{"compound": "loss of one Cl atom from adsorbed Al(CH3)3Cl to the Ni(111) surface, leaving Al(CH3)3* and Cl*", "method": "harmonic transition-state theory on r2SCAN+rVV10//rev-vdW-DF2", "remark": "the same calculation in rev-vdW-DF2 missed its lab check on barriers; a bond is so stretched that an adsorbate may be little more than its pieces; further bonds break past the saddle", "log10 kf(200 °C) in s⁻¹": 11.7, "log10 kf(300 °C) in s⁻¹": 11.9, "log10 kf(400 °C) in s⁻¹": 12.1}
{"compound": "CH3CH(CH3)OH adsorbed on Mo(110) precovered with 10.7 CO per nm²", "system": "1.12 nm² cell", "method": "RPBE//rev-vdW-DF2", "remark": "the same calculation in rev-vdW-DF2 missed its lab check on clean surfaces; it binds differently on the clean surface", "ΔE_ads relative to the clean surface (positive = weaker adsorption) [eV]": 0.25}
{"compound": "SiO2(101) (α-cristobalite, 4.9 single silanols/nm²)", "system": "band of the O-H stretch of weakly hydrogen-bonded OH bonded to Si (the higher in wavenumber of 2 such; 3 modes per cell) at the reacting site before the step O-H* + Hf(OMe)4 → O-Hf(OMe)3* + MeOH, 1.6 nm² surface cell", "method": "r2SCAN+rVV10", "remark": "such values missed their lab check in r2SCAN+rVV10", "harmonic freq. (intensity-weighted avg.) [1/cm]": 3773, "harmonic vibrational frequency upon H-to-D isotopic substitution [1/cm]": 2747}
{"compound": "Al3O3N (amorphous)", "system": "one Ne atom", "method": "r2SCAN+rVV10", "remark": "not checked against measurements; a learned potential made the glass", "E(host + gas) − E(host) − E(free gas) at the most stable site (median of 5 cells) [eV]": 0.60, "incorporation energy with zero-point correction at the most stable site (from the free gas, negative if exothermic, median over 5 cells) [eV]": 0.64}
{"compound": "single Ta adatom on free-standing pristine monolayer 1H-MoS2 under 2% biaxial tensile strain", "system": "where the adatom comes to rest", "method": "r2SCAN+rVV10", "remark": "this method missed its lab check", "distance of the atom from the monolayer mid-plane [Å]": 2.22}
{"compound": "amorphous gallium-zinc oxide (5:1 Ga:Zn)", "system": "O atom (bonded to 2 Ga and 1 Zn; 2.87 Å from the defect) at an O vacancy (charge 0; the missing O was bonded to 2 Ga and 1 Zn; nearest metals Ga at 1.3 Å, Zn at 1.8 Å, Ga at 2.4 Å, Ga at 2.9 Å and Zn at 3.5 Å)", "method": "r2SCAN meta-GGA", "remark": "such values missed their lab check; a learned potential made the glass", "¹⁷O quadrupolar coupling constant C_Q [MHz]": 5.97, "quadrupolar asymmetry parameter ηQ": 0.36}
{"compound": "ZnTe", "space_group": "F-43m", "system": "point defect Ge_Zn, total magnetic moment 1 μB for q = +1 and 0 μB for q = 0", "method": "r2SCAN meta-GGA", "remark": "such values missed their lab check", "E(q = +1, Req of q = 0) − E(q = +1, Req of q = +1) [eV]": 0.21, "electron–phonon coupling strength (Huang–Rhys factor) in charge state +1, from the geometry of charge state 0": 14, "effective vibrational energy ħΩ of the charge +1 state along the +1/0 configuration coordinate [meV]": 14, "E(q = 0, Req of q = +1) − E(q = 0, Req of q = 0) [eV]": 0.24, "electron–phonon coupling strength (Huang–Rhys factor) in charge state 0, from the geometry of charge state +1": 16, "effective vibrational energy ħΩ of the charge 0 state along the +1/0 configuration coordinate [meV]": 14}
{"compound": "a free-standing (001) film of 6 cation layers cut from polar orthorhombic (Pca21) Hf0.5Zr0.5O2", "system": "polar axis c, Hf and Zr in alternate planes, with 1 × (O replaced by N on the positive face and H⁺ added on the negative face) per 26 Å² cell", "method": "LDA on r2SCAN+rVV10 geometries", "remark": "not checked against measurements; rough, as the bare film leaves this phase", "energy change ΔE on adding charges to the faces of the bare film by uptake of NH3 and loss of H2O (per pair, negative when favoured) [eV]": 2.356}
{"compound": "Mg on Zr's site in amorphous Cu50Zr50", "system": "mean over sites", "method": "r2SCAN meta-GGA", "remark": "this method missed its lab check; a learned potential made the glass; only 1 site gave a value; sites were chosen for an easy hop of the host's atom", "vacancy-hop activation energy relative to Zr self-diffusion (migration barrier difference minus binding energy) [eV]": 0.16}
{"compound": "amorphous multicomponent oxide with In, Ga and Zn cations in a mole ratio of 1:4:1", "system": "O atom (bonded to 3 Ga; 2.90 Å from the defect) at interstitial H (charge -1; as a hydroxyl; nearest metals Ga at 2.4 Å, Ga at 2.5 Å, Ga at 2.6 Å, Ga at 3.0 Å and In at 3.1 Å)", "method": "HSE06 on r2SCAN geometries", "remark": "such values missed their lab check; a learned potential made the glass; metals trap two of the electrons, and in HSE06 such forms are almost never as stable as charge +1", "¹⁷O quadrupolar coupling constant C_Q [MHz]": 5.14}
{"compound": "TiCl3–Cl bond-breaking step TiCl4* → TiCl3* + Cl* on Al-terminated Al3Ti(110) with 5.7 C2H5 nm⁻² preadsorbed", "system": "supercell area of 1.4 nm²", "method": "RPBE//rev-vdW-DF2", "remark": "the program warned about an electronic state; the layer rearranges into a higher form than its reference, and a lower one may exist; only an estimate, as no saddle converged", "saddle-point energy with respect to the gaseous reactant [eV]": 2.26}
{"compound": "amorphous Ga-Zn oxide (Ga:Zn = 2:1)", "system": "Ga atom (bonded to 4 O; 2.42 Å from the defect) at an O vacancy holding two H (charge +2; as one H on metal and a hydroxyl; the missing O was bonded to 2 Ga and 2 Zn; nearest metals Ga at 1.9 Å, Zn at 1.9 Å, Ga at 2.4 Å, Zn at 2.5 Å and Zn at 3.3 Å)", "method": "LAK on r2SCAN geometries", "remark": "such values missed their lab check; a learned potential made the glass", "⁷¹Ga NMR quadrupolar coupling parameter C_Q [MHz]": 22.5}